[r2SCAN meta-GGA] YVAl6 [Cmcm], Amm2 order with 100% unlike pairs: electronic density of states near the Fermi level (within about 0.4 eV) = 0.390 states/eV per atom
[optB86b-vdW] SbB3P4 [Amm2]: electronic density of states near the Fermi level (within about 0.4 eV) = 0.270 states/eV per atom
[GGA-PBEsol] Sb2GaN3 [P3m1] (remark: doubtful): electronic density of states near the Fermi level (within about 0.4 eV) = 0.304 states/eV per atom
[GGA-PBEsol] CdCoSeTe [Cm]: electronic density of states near the Fermi level (within about 0.4 eV) = 0.729 states/eV per atom, largest single-site spin moment (m_max) = 1.542 Bohr magnetons
[revPBE] Nb2WVO8 [C2/m], +1.6% biaxial strain in the (100) plane, other dimensions held (remark: not the ground state): electronic density of states near the Fermi level (within about 0.4 eV) = 0.556 states/eV per atom, spin polarisation in the vicinity of the Fermi level = 13.35 %, largest single-site spin moment (m_max) = 2.008 Bohr magnetons
[GGA-PBEsol] LaRh3 [R-3m], at 9 GPa: electronic density of states near the Fermi level (within about 0.4 eV) = 0.899 states/eV per atom
[GGA-PBE] Cu2Mn2AsSb [P2_1/m], -4.5% uniaxial strain along [100], other dimensions held: electronic density of states near the Fermi level (within about 0.4 eV) = 0.587 states/eV per atom, spin polarisation in the vicinity of the Fermi level = -35.08 %, largest single-site spin moment (m_max) = 3.389 Bohr magnetons, strain-induced change in total energy = 18.67 meV atom⁻¹, applied uniaxial stress (σ > 0 for tension) = -8.561 GPa
[GFN1-xTB (tight binding)] W2MoReS8 [P3m1], -2.4% uniaxial strain along [11-20]: electronic density of states near the Fermi level (within about 0.4 eV) = 0.284 states/eV per atom
[r2SCAN+rVV10] W3NbS7Se [P3m1], +1% biaxial strain in the (0001) plane (remark: doubtful): electronic density of states near the Fermi level (within about 0.4 eV) = 0.186 states/eV per atom
[SCAN] Ti3O5 [C2/m], +1% biaxial strain in the (100) plane: electronic density of states near the Fermi level (within about 0.4 eV) = 0.397 states/eV per atom
[r2SCAN meta-GGA] C14 Laves phase NbFe2 [P6_3/mmc], +2% biaxial strain in the (0001) plane: electronic density of states near the Fermi level (within about 0.4 eV) = 0.944 states/eV per atom, spin polarisation in the vicinity of the Fermi level = 27.26 %, largest single-site spin moment (m_max) = 2.491 Bohr magnetons
[r2SCAN meta-GGA] Sn5Ge11 [Pmm2], +0.75% biaxial strain in the (010) plane: electronic density of states near the Fermi level (within about 0.4 eV) = 0.045 states/eV per atom
[WC] FeCoB [Amm2]: electronic density of states near the Fermi level (within about 0.4 eV) = 0.899 states/eV per atom, spin polarisation in the vicinity of the Fermi level = -33.69 %, largest single-site spin moment (m_max) = 2.121 Bohr magnetons
[GGA-PBEsol] InBiTe [P3m1], on the lattice of InBiSe: electronic density of states near the Fermi level (within about 0.4 eV) = 0.509 states/eV per atom
[r2SCAN meta-GGA] V2S2SeTe [P3m1], on the lattice of Mo2S2SeTe: electronic density of states near the Fermi level (within about 0.4 eV) = 0.325 states/eV per atom, spin polarisation in the vicinity of the Fermi level = -33.66 %, largest single-site spin moment (m_max) = 1.008 Bohr magnetons
[GGA-PBE] Hg2SeTe [Pmmm]: electronic density of states near the Fermi level (within about 0.4 eV) = 0.470 states/eV per atom